Calculated properties

With r²SCAN+rVV10, we obtain for the reaction Ge-Se + NH3 → Ge-NH2 + H-Se of one molecule with one Ge-Se bond in GeSe in the amorphous state (at one 2.43 Å bond picked for a low transition state, with the attacked Ge bonded to 2 Se and 2 Ge, and the leaving Se to 2 Ge at an angle of 94° to the bond, before the molecule comes) (remark: a learned potential made the glass) a Bader charge on the attacked Ge atom of 0.51 e and a net Bader charge on the departing Se of -0.52 e.